| Formula | Symmetry | Method | Formation energy from the elements [eV atom⁻¹] | measured |
|---|---|---|---|---|
| C49 TiSi2 | Cmcm | GGA-PBEsol | -0.67 | TiSi2 (orthorhombic, Fddd): formation enthalpy = -42.9 kcal/mol |